PBEsol predicts that the band of the O-H stretch of weakly hydrogen-bonded OH bonded to Si (the higher in wavenumber of 2 such; 2 modes per cell) at the reacting site before the step Zr-O-H* + HfCl4 → Zr-O-HfCl3* + HCl (earlier: ZrCl4 binds at O-H and loses Cl as HCl, then H2O replaces the grafted group's Cl with OH, releasing HCl (three times)) on α-cristobalite SiO2(101) with a single-silanol density of 4.9 nm⁻² (cell area 1.6 nm²) has a mean length of the stretching bonds of 0.978 Å.